Calculated properties

1. HfZrTa$_2$Ge$_2$ (space group #107): DFT-r2SCAN density of states within about 0.4 eV of the Fermi level 0.439 states/eV per atom
2. A15 Ta$_3$Sb: rev-vdW-DF2 density of states within about 0.4 eV of the Fermi level 0.545 states/eV per atom
3. Co$_3$Pt (space group #123): DFT-PBEsol density of states within about 0.4 eV of the Fermi level 1.116 states/eV per atom, spin polarisation near the Fermi level -57.11 %, shear modulus (Hill average) 118.6 GPa, Young's modulus (Hill average) 306.7 GPa, elastic constant C11 446.6 GPa, elastic constant C12 113.1 GPa
4. Pt2Mo-type MoNi$_2$: r2SCAN+rVV10 density of states within about 0.4 eV of the Fermi level 0.665 states/eV per atom
5. TaW$_3$ (space group #225): DFT-PBEsol density of states within about 0.4 eV of the Fermi level 0.404 states/eV per atom
6. inverse Heusler Fe$_2$NiAl: DFT (LDA) density of states within about 0.4 eV of the Fermi level 0.774 states/eV per atom, spin polarisation near the Fermi level -31.23 %, largest spin moment on one atom 2.521 μB
7. Ca$_4$Pt$_4$ZnCd (space group #47), (1+1) SL: DFT (LDA) density of states within about 0.4 eV of the Fermi level 0.391 states/eV per atom
8. ordered Cd$_{0.5}$Hg$_{0.5}$Te (space group #129), (2+2) SL: DFT-PBEsol density of states within about 0.4 eV of the Fermi level 0.507 states/eV per atom
9. LuScCu$_2$Si$_2$ (space group #164), (1+1) SL: rSCAN density of states within about 0.4 eV of the Fermi level 0.379 states/eV per atom
10. ScInTe2 (space group P-3m1), 1 + 1 superlattice: DFT-HSE06 density of states within about 0.4 eV of the Fermi level 0.094 states/eV per atom
11. Sc$_4$Os$_3$Ru$_3$Co$_2$ (space group #166), (1+1) SL: DFT-PBEsol density of states within about 0.4 eV of the Fermi level 0.981 states/eV per atom, spin polarisation near the Fermi level -14.80 %, largest spin moment on one atom 0.535 μB
12. HgCu$_2$SbSe$_2$S$_2$ (space group #42), (1+1) SL: WC (remark: doubtful: the average over energy may be far from the value at the Fermi level itself, and can even change the other way) density of states within about 0.4 eV of the Fermi level 0.333 states/eV per atom